Ba2MgBi2 (Ibam) was studied in DFT-PBEsol, where its elastic-constant Debye temperature T_D equals 149.3 K.